DFT results

vdW-DF-cx run on orthorhombic Sr2AgAuCu2Si4 (C222, no. 21) finished: computed VBM–CBM gap = 0.00 eV
DFT-HSE06 run on orthorhombic Ba2PtO4 (Pbam, no. 55) finished: computed VBM–CBM gap = 2.32 eV